At the r2SCAN level, RbZnAuTe2 (#67) shows a calculated band gap of 1.68 eV.

At the r2SCAN+D3(BJ) level, ZrS3 (#11) (+2.25% shear strain between [001] and [010]) shows a calculated smallest direct gap of 1.552 eV. When unstrained ZrS3 (ZrSe3 type, P21/m) is measured, the smallest direct gap is 2.57 eV (single crystal, E perpendicular to b, optical absorption).

At the r2SCAN level, WTi2Ge3 (#38) shows a density of 8.781 g/cm³, a mean distance to the nearest neighbour of 2.672 Å, a lattice constant a of 3.558 Å, a lattice constant b of 3.955 Å, a lattice constant c of 13.37 Å and a mean distance from the Ge site to its first shell of neighbours of 2.797 Å.

At the SOGGA11 level, MnCo4Ga3 (#123) shows a formation energy of -0.21 eV per atom.

At the PET-OMAD-S (machine-learned potential) level, Ta5C3P2 (R-3m) shows a bulk modulus of 246 GPa.

At the HSE06 level, Ca4SSe3 (#65) shows a volume of 25.5 Å³ per atom.

At the PBEsol level, ScMn2P2 (#139) shows a calculated band gap of 0.00 eV.

At the HSE06 level, Cu2ZnGeTe3Se (#8) (P1 order with 50% unlike pairs) (remark: doubtful: it includes the strain energy of another functional's geometry) shows an energy relative to the Cm order with 50% unlike pairs of -0.081 meV/atom.